CaRhO6Br (P312) (-1.2% (0001) biaxial strain) was studied in M11-L, where its calculated bandgap equals 1.8 eV.
Within r2SCAN meta-GGA, ordered MgSe0.5S0.5 (P-4m2) (-1% strain applied along the [100] axis) is found to have a calculated bandgap of 3.4 eV.
Within M06-SX, MgAg2ZrSe4 (magnesium silver zirconium selenide) (I-4) (+3.6% biaxial strain parallel to (001), zero out-of-plane strain) is found to have a calculated bandgap of 2.8 eV.
Within HSE06 hybrid DFT, MgHg2S3 (magnesium mercury sulfide) (Cc) (uniaxial [010] strain of +2.4%, laterally clamped) is found to have a calculated bandgap of 1.6 eV.
Within GGA-PBEsol, Li2SrPH (Cmcm) is found to have a calculated bandgap of 1.4 eV.
As measured, unstrained MnCo2Si (full-Heusler, Fm-3m) has a band gap of 0 eV (metallic, no gap). Within GGA-PBEsol, Heusler MnCo2Si (Fm-3m) (+1.6% biaxial strain in the (001) plane) is found to have a calculated bandgap of 0.0 eV.
Within HSE06 hybrid DFT, Ta2WAl intermetallic (P4/mmm) is found to have a calculated bandgap of 0.0 eV.
CsScS2 (cesium scandium sulfide) (P6_3/mmc) was studied in r2SCAN meta-GGA, where its calculated bandgap equals 2.1 eV.